| Formula | Space group | Functional | Magnetization M [μ_B/atom] |
|---|---|---|---|
| BaLaAl4 | F-43m | r²SCAN | 0.00 |